[r2SCAN+U] VP3O9 [Cc]: saturation magnetisation μ_0M_s = 0.14 T